DFT results

Formula & Symmetry & Case & Method & Remark & Result \\
\hline
InAl3P4 & P-4m2 & at 2 GPa & r2SCAN & - & min. optical phonon freq. at Γ (imag. as negative) 79.59 cm-1; average lattice thermal conductivity at 300 K 36.07 W/(m·K); phonon thermal conductivity perpendicular to the c-axis at 300 K 43.39 W/(m·K); c-axis component of the lattice thermal conductivity tensor at 300 K 21.42 W/(m·K); mean κ_lat of the monoisotopic crystal at T = 300 K 36.13 W/(m·K) \\
hafnium sulfide HfS & I4_1md & in the TiS lattice & PBEsol & - & min. optical phonon freq. at Γ (imag. as negative) 154.1 cm-1 \\
GaAlPN & P3m1 & - & PET-OMat-S (machine-learned potential) & - & min. optical phonon freq. at Γ (imag. as negative) 108.7 cm-1 \\
Sn5S2Te3 & Cm & - & PBEsol & - & min. optical phonon freq. at Γ (imag. as negative) 12.55 cm-1 \\
GeBiTe3 & R-3 & +1.5% uniaxial strain along [1-100] & PET-OMat-S+D3(BJ) (machine-learned potential) & - & min. optical phonon freq. at Γ (imag. as negative) 27.70 cm-1 \\
zirconium titanium vanadium sulfide ZrTiVS6 & P3m1 & - & r2SCAN+D3(BJ) & - & min. optical phonon freq. at Γ (imag. as negative) -127.6 cm-1 \\
Ni-Cu-Ag compound NiCuAg3 & Cm & at p = 16 GPa & EAM (force field) & - & min. optical phonon freq. at Γ (imag. as negative) 122.4 cm-1 \\
Mo-Ir-Ni compound Mo2IrNi & Pmmm & - & BEEF-vdW & - & min. optical phonon freq. at Γ (imag. as negative) 123.6 cm-1 \\
La-Co compound LaCo & R-3m & - & HSEsol & - & min. optical phonon freq. at Γ (imag. as negative) 34.43 cm-1 \\
hexagonal WC & P-6m2 & +1.5% biaxial strain in the (11-20) plane & PBEsol & - & min. optical phonon freq. at Γ (imag. as negative) 550.4 cm-1 \\
In6PSb5 & C222 & sheared by +4.5% between the [100] and [010] axes & r2SCAN & - & min. optical phonon freq. at Γ (imag. as negative) 40.20 cm-1 \\
TeSe3O & P1 & under biaxial strain of +2% in the (010) plane & HSE06 & - & min. optical phonon freq. at Γ (imag. as negative) 30.46 cm-1 \\
C3IN & P21/m & - & rVV10 & - & min. optical phonon freq. at Γ (imag. as negative) 35.78 cm-1 \\
Hg6S5Se & P31m & - & Stillinger-Weber (force field) & - & min. optical phonon freq. at Γ (imag. as negative) 52.97 cm-1 \\
Na2AuCl & Fm-3m & - & PET-OMat-S (machine-learned potential) & - & min. optical phonon freq. at Γ (imag. as negative) 68.68 cm-1 \\
Y-Ir-Ni compound Y2IrNi3 & R-3m & - & r2SCAN & - & min. optical phonon freq. at Γ (imag. as negative) 103.9 cm-1 \\
AlSCl & P3m1 & +1% [1-100] uniaxial strain & LDA & - & min. optical phonon freq. at Γ (imag. as negative) 68.62 cm-1 \\
Nb-Cr-Mo compound Nb3CrMo4 & P4/mmm & - & PBEsol & - & min. optical phonon freq. at Γ (imag. as negative) 63.14 cm-1 \\
GaAlS2 & Pnma & - & r2SCAN & - & min. optical phonon freq. at Γ (imag. as negative) 41.15 cm-1; average lattice thermal conductivity at 300 K 2.502 W/(m·K); mean κ_lat of the monoisotopic crystal at T = 300 K 2.517 W/(m·K) \\
WO3 & P4/nmm & +3% shear strain between [001] and [110] & PBEsol & - & min. optical phonon freq. at Γ (imag. as negative) -170.7 cm-1 \\
Sc-Hf-Al-Rh compound Sc3Hf2AlRh6 & Immm & under biaxial strain of -3.6% in the (010) plane & PBEsol & - & min. optical phonon freq. at Γ (imag. as negative) 91.83 cm-1 \\
Zr2NiZn & P4/mmm & - & SevenNet-0 (machine-learned potential) & - & min. optical phonon freq. at Γ (imag. as negative) 71.03 cm-1 \\
CuSc2AsS2 & I-4m2 & - & WC & - & min. optical phonon freq. at Γ (imag. as negative) 25.56 cm-1 \\
SeO2 & Pmc2_1 & +2% [010] uniaxial strain & HSE06+D3 & - & min. optical phonon freq. at Γ (imag. as negative) 34.13 cm-1 \\
indium aluminum selenide In3AlSe6 & R3 & (0001) biaxial strain, ε_∥ = +1.5%, ε_⊥ = 0 & PBEsol & - & min. optical phonon freq. at Γ (imag. as negative) 50.80 cm-1 \\
LiCdSeI & R3m & - & PET-OMat-S (machine-learned potential) & - & min. optical phonon freq. at Γ (imag. as negative) 31.69 cm-1 \\
Al4P3Sb & Amm2 & -1.2% [100] uniaxial strain & PBEsol & - & min. optical phonon freq. at Γ (imag. as negative) 51.73 cm-1; average lattice thermal conductivity at 300 K 27.67 W/(m·K); mean κ_lat of the monoisotopic crystal at T = 300 K 27.98 W/(m·K) \\
BaAg2GeSSe3 & P1 & - & HSE06 & - & min. optical phonon freq. at Γ (imag. as negative) 28.93 cm-1 \\
cesium lanthanum lutetium fluoride CsLaLuF7 & Amm2 & - & r2SCAN & - & min. optical phonon freq. at Γ (imag. as negative) 37.30 cm-1; orientationally averaged electronic relative permittivity ε_r,∞ 2.225; directionally averaged long-wavelength refractive index 1.492 \\
AlBNP & Pmm2 & - & PET-MAD-S 1.6 (machine-learned potential) & doubtful: it relaxed to a cell whose proportions differ from the given one's by over 8% & min. optical phonon freq. at Γ (imag. as negative) 268.6 cm-1 \\
strontium hafnium oxide Sr6HfO8 & Fm-3m & - & SevenNet-0 (machine-learned potential) & - & min. optical phonon freq. at Γ (imag. as negative) 71.41 cm-1 \\
Cs2AgIrCl6 & P-3m1 & - & HSE06 & - & min. optical phonon freq. at Γ (imag. as negative) 40.85 cm-1 \\